Computed values

Sc3IrGa5 [P-62m]; hybrid DFT (HSE06); calculated band gap: 0.00 eV